First-principles data

When Ni4PtSe8 (C2/m) is calculated with r²SCAN, the net magnetization is 0.00 Bohr magnetons per atom.
When SnInNb14 (Cmmm) is calculated with r²SCAN, the cell volume per atom is 18.4 Å³/atom.
When YbRbS2 (R-3m) is calculated with r²SCAN+rVV10, the ytterbium 5d density of states at the Fermi energy per eV per ytterbium atom is 0.007, the ytterbium 4f density of states at the Fermi energy per eV per ytterbium atom is 1.32 and the sulfur 3p density of states at the Fermi energy per eV per sulfur atom is 0.23.
When AlPt3Y2 (P6_3/mmc) is calculated with r²SCAN, the electric field gradient Vzz at Y is 1.79 ×10²¹ V/m², the yttrium electric field gradient (EFG) asymmetry parameter is 0.00, the electric field gradient Vzz at Al is -0.92 ×10²¹ V/m², the aluminum electric field gradient (EFG) asymmetry parameter is 0.00, the magnitude of the Al quadrupole coupling constant is 3.28 MHz and the highest Al NQR frequency is 0.984 MHz.